Computed values

ZrH in P4/nmm; r2SCAN meta-GGA; net magnetic moment μ: 0.00 Bohr magnetons per atom
SnPSeS2 in Pc; r2SCAN+rVV10; net magnetic moment μ: 0.00 Bohr magnetons per atom
LiAlF4 in P21/c; r2SCAN+rVV10; net magnetic moment μ: 0.00 Bohr magnetons per atom
LaBeSi in I41md; r2SCAN meta-GGA; net magnetic moment μ: 0.23 Bohr magnetons per atom